1. trimethylindium on a clean copper (110) surface, coverage 0.93 per nm², reacted: split into InCH3 (on Cu) and 2 × CH3 (on Cu), 2 In-C bonds opened: vdW-DF2 shortest bond from adsorbate C to surface Cu 2.10 Å